First-principles data

Q: What does DFT-r2SCAN give for ZnPbF6 [R-3]?
A: The E_f is -2.29 eV/atom.

Q: What does r2SCAN+SOC give for Ti2Rh2Ni2GaAl [P-4m2]?
A: The DOS within ~0.4 eV of EF is 0.800 states/eV per atom.

Task: estimate the DFT-PBEsol result for Cl substituting for O (3-fold site) in InMn2GaO6 [R3] (1 in 24).
Answer: cell spin magnetic moment 33 Bohr magnetons and highest spin moment of any atom 3.954 Bohr magnetons

Task: estimate the DFT-PBEsol result for Hf substituting for Cu in AgCu2PS4 [Pmn21] (25% Hf).
Answer: lattice constant a 7.709 angstrom, cell length b 6.676 angstrom, lattice parameter c 6.025 angstrom, mean dopant–neighbour distance over the 4 closest atoms 2.430 angstrom and lattice volume change on a per-atom basis 5.377 %

Q: What does DFT-HSE06 give for an As substitutional on Sn (AsSn) in IrSnSe [P21/c] (1 in every 12 substituted)?
A: The theoretical largest energy gap near the Fermi level is 0.506 eV and the theoretical energy of the lowest unoccupied state relative to the highest occupied state is 0.000 eV.

Q: What does r2SCAN+rVV10 give for ScNi2P2 (100) [I4/mmm] (7.4 Å slab)?
A: The electron work function is 4.34 eV.

Q: What does DFT-r2SCAN give for a Ni substitutional on Co (NiCo) in Rh2CoSb [I4/mmm] (1 in every 8 substituted)?
A: The lattice constant a is 4.023 angstrom, the lattice parameter c is 7.195 angstrom, the mean dopant–neighbour distance over the 12 closest atoms is 2.742 angstrom and the lattice volume change on a per-atom basis is -0.063 %.

Q: What does DFT-r2SCAN give for a vanadium substitutional on Ga in 3R-CuGaO2 (V doping level: 25%)?
A: The cell spin magnetic moment is 2 Bohr magnetons, the highest spin moment of any atom is 1.853 Bohr magnetons and the median optical transition energy is 4.950 eV.